Calculated properties

| compound | space group | case | method | remark | vacuum work function [eV] |
|---|---|---|---|---|---|
| LaSc2Ga2 | I4/mmm | (100) surface, 8.8 Å film | PBEsol | - | 3.2 |
| Y3AlSe2(001) | Immm, #71 | 19.0 Å thick layer | HSE06 | doubtful | 2.7 |
| Sr4Ag(010) | Fdd2, #43 | 3.8 Å thick layer | PBEsol | - | 2.6 |
| Mg2Sc2Ag3(0001) | R-3m, #166 | 7.1 Å thick layer | PBEsol | doubtful | 3.7 |